Within HSE06 on r2SCAN geometries, an O atom (bonded to 3 In and 1 Zn; 3.95 Å from the defect) at an O vacancy (charge 0; the missing O was bonded to 3 In and 1 Zn; nearest metals In at 1.8 Å, Zn at 2.1 Å, In at 2.3 Å, In at 2.3 Å and Ga at 3.3 Å) in amorphous In-Ga-Zn oxide (In:Ga:Zn = 2:1:1) (remark: such values missed their lab check; a learned potential made the glass) is found to have an oxygen-17 quadrupolar coupling C_Q of -3.16 MHz. Ru (space group Fm-3m) (in uniaxial strain normal to (100), lateral lattice held) was studied in r2SCAN (remark: run without spin, though a magnetic state lies lower at the highest stress; past the first instability in r2SCAN), where its tensile Cauchy stress σ at a strain of 9% equals 34.9 GPa, its tensile Cauchy stress σ at a strain of 12% equals 42.5 GPa, its tensile Cauchy stress σ at a strain of 15% equals 48.5 GPa, its tensile Cauchy stress σ at a strain of 18% equals 52.8 GPa, its tensile Cauchy stress σ at a strain of 21% equals 55.5 GPa and its tensile Cauchy stress σ at a strain of 24% equals 56.7 GPa.